First-principles data

formula & symmetry & method & net spin moment [μB per atom] \\
\hline
K$_{2}$BaO$_{2}$ & P$\bar{4}$m2 & r²SCAN+rVV10 & 0.00 \\